cubic selenium (Pm-3m) by PBEsol+D3(BJ) => mean density of states in a window of roughly ±0.4 eV centred on EF 0.525 states/eV per atom
rhombohedral Zr12V11BiC4 (R3m) by r2SCAN => mean density of states in a window of roughly ±0.4 eV centred on EF 1.153 states/eV per atom
cubic CoCuAl2 (Fm-3m), Ni_Cu, 1 of 8 replaced by r2SCAN => mean density of states in a window of roughly ±0.4 eV centred on EF 0.512 states/eV per atom
LaYSc6 (P-6m2) by PBEsol => mean density of states in a window of roughly ±0.4 eV centred on EF 1.660 states/eV per atom, Voigt–Reuss–Hill shear modulus 25.69 GPa, Young's modulus E in the Hill approximation 65.46 GPa, elastic stiffness coefficient c11 81.30 GPa, elastic stiffness coefficient c12 32.46 GPa, elastic stiffness coefficient c13 27.71 GPa
tetragonal MgLaSi2 (I4_1/amd), Hf_La, 1 of 8 replaced by r2SCAN => mean density of states in a window of roughly ±0.4 eV centred on EF 0.267 states/eV per atom
Ta2MoS5Se, v_Ta^{0} in a sheet, 36 atoms per supercell by HSE06 (remark: doubtful: the average over energy may be far from the value at the Fermi level itself, and can even change the other way) => mean density of states in a window of roughly ±0.4 eV centred on EF 0.172 states/eV per atom
hexagonal CaPt3Cu2 (P6/mmm), Ca_i^{0}, 36 atoms per supercell by r2SCAN+D3(BJ) => mean density of states in a window of roughly ±0.4 eV centred on EF 0.495 states/eV per atom
tetragonal HfTi4NbN6 (P4/mmm), Mn_Ti (site 2 of 2), 1 of 16 replaced by r2SCAN => mean density of states in a window of roughly ±0.4 eV centred on EF 0.446 states/eV per atom, spin polarisation in the vicinity of the Fermi level 2.27 %, net μ_spin per cell 0.787 μB, highest spin magnetic moment among all atomic sites 1.103 μB
rhombohedral Hf3Zr4TiN8 (R-3m), B_N (next to 3 Hf and 3 Zr), 1 of 16 replaced by OFR2 => mean density of states in a window of roughly ±0.4 eV centred on EF 0.339 states/eV per atom
monoclinic Y7Ga3N2 (P2/m), In_Ga (12-fold site), 1 of 6 replaced by r2SCAN => mean density of states in a window of roughly ±0.4 eV centred on EF 0.387 states/eV per atom
orthorhombic Pd6Cu5Ge (Immm), Pd_Cu^{0} (next to 6 Cu and 8 Pd), 24 atoms per supercell by r2SCAN => mean density of states in a window of roughly ±0.4 eV centred on EF 0.315 states/eV per atom
Mg3Y3Zn2Al (P31m), neutral Al-on-Mg antisite, 27-atom cell by PBEsol => mean density of states in a window of roughly ±0.4 eV centred on EF 0.644 states/eV per atom
tetragonal La2Ir4ZnGe3 (P-4m2), v_Ir^{0} (site 1 of 3), 30 atoms per supercell by vdW-DF-C09 => mean density of states in a window of roughly ±0.4 eV centred on EF 0.569 states/eV per atom
hexagonal Mg7Sb (P-6m2), v_Mg^{0} (site 1 of 3), 48 atoms per supercell by r2SCAN+D3(BJ) (remark: doubtful) => mean density of states in a window of roughly ±0.4 eV centred on EF 0.393 states/eV per atom
tetragonal Ti2PdAl8 (P4/mmm), v_Al^{0} (site 1 of 3), 44 atoms per supercell by HISS => mean density of states in a window of roughly ±0.4 eV centred on EF 0.333 states/eV per atom
rhombohedral Hf8C4N (R-3m) by HSE06 (remark: doubtful: the average over energy may be far from the value at the Fermi level itself, and can even change the other way) => mean density of states in a window of roughly ±0.4 eV centred on EF 0.266 states/eV per atom
orthorhombic Sb4SeTe5 (Imm2), Te_Sb^{0} (site 4 of 4), 30 atoms per supercell by LDA (remark: doubtful: the cells may differ in a second way, such as a distortion that only some of them made, so their differences needn't come from the stated change) => mean density of states in a window of roughly ±0.4 eV centred on EF 0.533 states/eV per atom
orthorhombic W3CoB3 (Cmcm), Nb_W (15-fold site), 1 of 18 replaced by r2SCAN => mean density of states in a window of roughly ±0.4 eV centred on EF 0.419 states/eV per atom
γ′-TaCo3, Sb_Ta, 1 of 8 replaced by PBEsol => mean density of states in a window of roughly ±0.4 eV centred on EF 1.128 states/eV per atom
Hf5In (P4/mmm), Zr substituting for Hf (site 3 of 3), 1 in 20 by HISS => mean density of states in a window of roughly ±0.4 eV centred on EF 0.692 states/eV per atom
cubic TiMoMn4 (F-43m), Ag_Ti, 1 of 4 replaced by LDA (VWN) => mean density of states in a window of roughly ±0.4 eV centred on EF 1.352 states/eV per atom
tetragonal BaCa2LaNi (P4/mmm), v_Ba^{0}, 30 atoms per supercell by r2SCAN+rVV10 => mean density of states in a window of roughly ±0.4 eV centred on EF 0.910 states/eV per atom
orthorhombic Mn2Fe3Ga3 (Pmmm), C_i^{0}, 32 atoms per supercell by PBEsol => mean density of states in a window of roughly ±0.4 eV centred on EF 0.745 states/eV per atom, spin polarisation in the vicinity of the Fermi level -38.76 %, highest spin magnetic moment among all atomic sites 2.489 μB
monoclinic Pt7Ni5 (P2/m), v_Pt^{0} (next to 5 Ni and 7 Pt), 24 atoms per supercell by OFR2 => mean density of states in a window of roughly ±0.4 eV centred on EF 1.358 states/eV per atom, spin polarisation in the vicinity of the Fermi level -39.80 %, net μ_spin per cell 11.86 μB, highest spin magnetic moment among all atomic sites 0.871 μB